First-principles data

r2SCAN+rVV10 run on Cs4Re6(CN)4S9 in P-1, no. 2, (01-1) slab, N termination above N and Cs finished: outward relaxation of surface N atoms relative to the slab center = -0.17 angstrom
r2SCAN run on Rh4Zn2AlSn in P4/mmm, no. 123, (101) slab, a half-occupied layer of Zn termination above 2 Rh finished: outward relaxation of surface Zn atoms relative to the slab center = -0.14 angstrom
r2SCAN+rVV10 run on Sn2GeF8 in C2/m, no. 12, (100) slab, Sn termination above 3 F finished: outward relaxation of surface Sn atoms relative to the slab center = 0.04 angstrom
r2SCAN run on ZnAlON in Pca21, (010) surface, ending in ZnO over AlN finished: outward relaxation of surface Zn atoms relative to the slab center = -0.18 angstrom, outward relaxation of surface O atoms relative to the slab center = 0.00 angstrom
r2SCAN run on BaY2O4 in Pnma, no. 62, (001) slab, O termination above O and Ba finished: outward relaxation of surface O atoms relative to the slab center = -0.25 angstrom
r2SCAN run on hexagonal NbB2, (10-10) slab, a half-occupied layer of Nb termination above B finished: outward relaxation of surface Nb atoms relative to the slab center = -0.21 angstrom
r2SCAN run on HgIn in R-3m, no. 166, (10-11) slab, a half-occupied layer of In termination above Hg finished: outward relaxation of surface In atoms relative to the slab center = -0.33 angstrom
r2SCAN+rVV10 run on Sb3Se4 in R-3m, no. 166, (10-11) slab, Sb termination above Se, Se, Sb and Se finished: outward relaxation of surface Sb atoms relative to the slab center = -0.25 angstrom
r2SCAN run on Co4Ir5 in Immm, no. 71, (001) slab, a half-occupied layer of Ir termination above Co2Ir finished: outward relaxation of surface Ir atoms relative to the slab center = -0.10 angstrom
r2SCAN+rVV10 run on SnGeTe2 in R-3m, (10-14) surface, ending in SnGeTe2 over SnGeTe2 finished: outward relaxation of surface Te atoms relative to the slab center = 0.03 angstrom, outward relaxation of surface Ge atoms relative to the slab center = -0.19 angstrom, outward relaxation of surface Sn atoms relative to the slab center = -0.08 angstrom
r2SCAN run on VMnFeSi in F-43m, no. 216, (110) slab, VMnFeSi termination above VMnFeSi finished: outward relaxation of surface Mn atoms relative to the slab center = -0.05 angstrom, outward relaxation of surface Fe atoms relative to the slab center = -0.09 angstrom, outward relaxation of surface V atoms relative to the slab center = -0.02 angstrom, outward relaxation of surface Si atoms relative to the slab center = 0.04 angstrom
r2SCAN run on CaAuGa in Pnma, no. 62, (100) slab, Ca termination above Ga finished: outward relaxation of surface Ca atoms relative to the slab center = -0.23 angstrom
r2SCAN run on C15 Laves phase TaV2, (311) slab, a half-occupied layer of V termination above Ta finished: outward relaxation of surface V atoms relative to the slab center = -0.18 angstrom
r2SCAN run on Ba2ZnF6 in Cmce, no. 64, (311) slab, a half-occupied layer of F termination above 2 F and 2 F finished: outward relaxation of surface F atoms relative to the slab center = -0.37 angstrom
r2SCAN+rVV10 run on La3Si3Cl2 in C2/m, no. 12, (51-2) slab, SiCl termination above La2Si2Cl finished: outward relaxation of surface Si atoms relative to the slab center = 0.01 angstrom, outward relaxation of surface Cl atoms relative to the slab center = 0.09 angstrom
r2SCAN run on Mg2CoH5 in P4/nmm, no. 129, (201) slab, 2 H (out of CoH4) termination above a half-occupied layer of Mg, CoH2 (out of CoH4) and Mg2H2 finished: outward relaxation of surface H atoms relative to the slab center = 0.01 angstrom
r2SCAN run on TbRuB2 in Pnma, no. 62, (100) slab, Tb termination above 2 B finished: outward relaxation of surface Tb atoms relative to the slab center = -0.05 angstrom
r2SCAN run on BiMg2VO6 in Cmcm, no. 63, (221) slab, a half-occupied layer of O termination above a half-occupied layer of O and O finished: outward relaxation of surface O atoms relative to the slab center = -0.60 angstrom
r2SCAN run on kyanite (Al2SiO5), (001) slab, 2 O termination above Al and O finished: outward relaxation of surface O atoms relative to the slab center = 0.00 angstrom
r2SCAN run on LaPt2Si2 in P4/nmm, no. 129, (100) slab, LaPt2Si2 termination above LaPt2Si2 finished: outward relaxation of surface La atoms relative to the slab center = -0.03 angstrom
r2SCAN run on Fe2MoAl in Fm-3m, no. 225, (110) slab, Fe2MoAl termination above Fe2MoAl finished: outward relaxation of surface Fe atoms relative to the slab center = 0.03 angstrom, outward relaxation of surface Al atoms relative to the slab center = 0.05 angstrom, outward relaxation of surface Mo atoms relative to the slab center = -0.12 angstrom
r2SCAN run on MgRuO4 in P2/c, no. 13, (001) slab, a half-occupied layer of O termination above a half-occupied layer of O, O, MgRu, O, O, O and O finished: outward relaxation of surface O atoms relative to the slab center = -0.19 angstrom
r2SCAN run on ScPd2Pb in Fm-3m, no. 225, (111) slab, a half-occupied layer of Pb termination above Pd finished: outward relaxation of surface Pb atoms relative to the slab center = -0.07 angstrom
r2SCAN+rVV10 run on SrLaGaS4 in P2_1/m, no. 11, (011) slab, S termination above Sr finished: outward relaxation of surface S atoms relative to the slab center = -0.21 angstrom